## 6-cation-layer rutile (P42/mnm) TiO2(110) slab in vacuum, 2×1 cell, bare, doped with 2 Lu for Ti and 1 O vacancy per 38 Å² cell, dopants in the middle layers
PBEsol on r2SCAN+rVV10 geometries results
remark: not checked against measurements
solution energy (taking up bixbyite Lu2O3 and giving off rutile TiO2): 1.102 eV per Lu
magnitude of the change on doping in the vacuum-level step: 0.84 eV

## Pca2_1 ZrO2 (100) slab in vacuum (6 cation layers), polar axis c, 1×2 cell, bare, doped with 2 Lu for Zr and 1 O vacancy per 51 Å² cell, dopants in the second cation layer
LDA on r2SCAN+rVV10 geometries results
remark: not checked against measurements; the doped film is only metastable
solution energy (taking up bixbyite Lu2O3 and giving off monoclinic ZrO2): 0.313 eV per Lu
change on doping in the vacuum-level step (face near the dopants minus far face): -0.31 eV

## Pca2_1 Hf0.5Zr0.5O2 (100) slab in vacuum (6 cation layers), polar axis c, Hf and Zr in alternate planes, 1×2 cell, bare, doped with 2 Lu for Hf and 1 O vacancy per 51 Å² cell, dopants in the second cation layer at the face with the lower vacuum level before doping
r2SCAN on r2SCAN+rVV10 geometries results
remark: not checked against measurements; the doped film is only metastable
solution energy (taking up bixbyite Lu2O3 and giving off monoclinic HfO2): 0.459 eV per Lu
change on doping in the vacuum-level step (face with the higher vacuum level before doping minus face with the lower vacuum level before doping): -0.53 eV